First-principles data

compound  system  method  remark  base-10 logarithm of the reaction rate in s⁻¹ per unoccupied site, starting from the gaseous reactant at 1 Torr and 25 °C  base-10 logarithm of the reaction rate in s⁻¹ per unoccupied site, starting from the gaseous reactant at 1 Torr and 250 °C  base-10 logarithm of the reaction rate in s⁻¹ per unoccupied site, starting from the gaseous reactant at 1 Torr and 600 °C  log10 of the rate constant in s⁻¹ for reaction from the adsorbed state at 25 °C  log10 of the rate constant in s⁻¹ for reaction from the adsorbed state at 250 °C  log10 of the rate constant in s⁻¹ for reaction from the adsorbed state at 600 °C
a-SiO2 with a free-OH surface coverage of 1.4 groups/nm²  etch step (*O)2SiF2 + H2O(g) → (*O)SiF2(OH) + *OH (H2O breaking the Si-O back bond; once the site has reacted with 1 HF), at the Si atom initially bonded to two F (1.58, 1.58 Å) and two O (1.59, 1.61 Å), 1.61 Å bond cleaved, 1.45 nm² surface cell  transition-state theory on HSE06-D3(BJ)//r²SCAN+rVV10 with a ωB97M-V cluster correction  r2SCAN+rVV10 missed its lab check on barriers; one patch of a glass that a learned potential made; one site of one small amorphous model; the surface is metastable, as it has a lower form  -12.3  -6.3  -3.0  -8.7  0.2  4.9